{"compound": "LiScTe4", "space_group": "P21/c, monoclinic", "system": "Te-site Sb (next to 1 Li, 2 Sc and 1 Te), site fraction 1/16", "method": "PBEsol", "remark": "doubtful: the moment doesn't fit the electron count, so bands are partly filled on this k-mesh", "cell spin magnetic moment [Bohr magnetons]": 0.552, "largest on-site spin moment [Bohr magnetons]": 0.095}